Task: estimate the ωB97M-V//ωB97X-D3(BJ) result for the electron-induced heterolytic cleavage AsO2F → AsOF⁺ + O⁻ in the gas phase (remark: not checked against measurements; unsure, as CCSD(T) disagrees).
Answer: 0 K thermochemical limit for the reaction 12.25 eV

Q: What does scalar-relativistic PBE0 give for an isolated pair of neutral Pd and Xe atoms (lowest electronic state found, head-on collision, by centre-of-mass energy) (remark: not checked against measurements)?
A: The r_min(E = 1000 eV) is 0.724 Å and the r_min(E = 3000 eV) is 0.523 Å.

Task: estimate the B2GP-PLYP-D3(BJ)//ωB97X-D3(BJ) result for gaseous Ni(MeCp)H (name: hydrido(methylcyclopentadienyl)nickel) (remark: not checked against measurements).
Answer: vertical IE 8.29 eV and anion VDE 2.12 eV

Q: What does rev-vdW-DF2 give for CH3CH* → CH3C* + H* on the Si-terminated Mo5Si3(110) surface (remark: this method missed its lab check)?
A: The transition-state energy relative to the adsorbed reactant is 0.56 eV.

Q: What does rev-vdW-DF2 give for P-substituted Mo3Si(110) (Si-terminated, one Si → P, site depth 3.2 Å) (remark: this method missed its lab check on pure metals)?
A: The substitutional incorporation energy (P source: gaseous PH3 minus 3/2 H2, Si sink: crystalline Si) is 0.19 eV.

Task: estimate the r2SCAN+rVV10 result for wurtzite GaN with Mg on 4.17% of the cation sites and Zr on 4.17% of the cation sites (stress-free, one quasi-random Ga44Mg2Zr2N48 cell, lowest unconstrained path found for polarization reversal in 48 formula units).
Answer: volume per cation site (TS) 23.62 Å³, saddle-point c/a ratio 1.639 and computed electronic band gap (at the transition state) 2.15 eV

Q: What does DFT-HSE06 give for N on O's site next to interstitial H in HfSiO4 [I41/amd] (charge +1, spin 1/2, about C1 symmetry, nucleus: O with 1 Si at 1.63 Å and 2 Hf at 2.14 to 2.30 Å, 2.5 Å from the atom with the most spin) (remark: this charge is never the stable one)?
A: The isotropic part of the ¹⁷O hyperfine tensor is -21.4 MHz, the anisotropic part b of the ¹⁷O hyperfine interaction (A∥ = a_iso + 2b) is -15.0 MHz, the ¹⁷O nuclear quadrupole coupling e²Qq/h is -2.34 MHz, the ηQ is 0.78, the N↑ − N↓ in the atom's Voronoi cell is 0.085 electrons and the atomic s spin population ρs (PAW sphere) is 0.003 electrons.

Task: estimate the r2SCAN-D4//ωB97X-D3(BJ) result for gaseous CF3CF=CHF (name: (Z)-1,2,3,3,3-pentafluoropropene) (remark: this method's mean absolute error is over its lab check's limit).
Answer: vertical IE 10.73 eV